With rev-vdW-DF2, we obtain for Al(CH3)2Cl adsorbed on Al/Co-terminated CoAl(110) precovered with 3.3 CH2CHCH2 per nm² (0.91 nm² cell) a shortest Al–Co bond length between adsorbate and surface of 2.46 Å, a shortest Cl–Co bond length between adsorbate and surface of 2.32 Å, an Al-C bond length of the adsorbed species of 2.00 Å and an Al-Cl bond length of the adsorbed species of 2.37 Å.